{"compound": "V_N near the Si2N2O/Si(001) interface", "system": "1.4 Å into the amorphous Si2N2O from interface 1, at a site bonded to 3 Si", "method": "HSE", "remark": "one site in one model; a metastable level; includes a wider rearrangement of the stack; this method missed its lab check; includes rebonding", "vertical trap level ET − EV(Si) for charge -1 → 0 [eV]": 0.07, "E_relax after vertical transition (-1 → 0) [eV]": 0.77, "mass-weighted distortion ΔQ (0/-1) [amu^½ Å]": 17.1}
{"compound": "an O vacancy near the interface of Al2O3/SiO2 on Si(001)", "system": "1.4 Å into the amorphous SiO2 from interface 4, the lower (001) face of Si against SiO2, at a site bonded to 2 Si", "method": "HSE", "remark": "one site in one model; one charge is only metastable; this method missed its lab check", "vertical trap level ET − EV(Si) for charge -1 → 0 [eV]": 1.02, "E_relax after vertical transition (-1 → 0) [eV]": 0.49, "mass-weighted distortion ΔQ (0/-1) [amu^½ Å]": 4.5}
{"compound": "H_i near the interfaces of the Hf0.5Zr0.5O2/SiO2/Si(001) stack", "system": "1.3 Å into the amorphous SiO2 from interface 1, the upper (001) face of Si against SiO2, bonded to 1 Si at charge +1, bonded to 1 Si at charge -1", "method": "HSE", "remark": "one site in one model; its rebonding leaves an atom further out short of a bond; not converged with the cell's size; this method missed its lab check", "vertical trap level ET − EV(Si) for charge 0 → +1 [eV]": 0.19, "E_relax after vertical transition (0 → +1) [eV]": 0.15, "mass-weighted distortion ΔQ (+1/0) [amu^½ Å]": 2.1}
{"compound": "interstitial O near the interface of HfO2 on Si(001)", "system": "0.5 Å into the amorphous HfO2 from interface 1, the upper (001) face of Si against HfO2, bonded to 1 Hf + 2 Si at charge 0, bonded to 1 Hf + 1 Si at charge -2", "method": "HSE", "remark": "one site in one model; one charge is only metastable; includes a wider rearrangement of the stack; its rebonding leaves an atom further out short of a bond; not converged with the cell's size; this method missed its lab check; includes rebonding", "vertical trap level ET − EV(Si) for charge -1 → -2 [eV]": 1.43, "E_relax after vertical transition (-1 → -2) [eV]": 1.98, "mass-weighted distortion ΔQ (-1/-2) [amu^½ Å]": 28.4}